Computed values

orthorhombic BaLaSi in Pnma, #62; DFT-r2SCAN; states at the Fermi level: 0.52 per eV per atom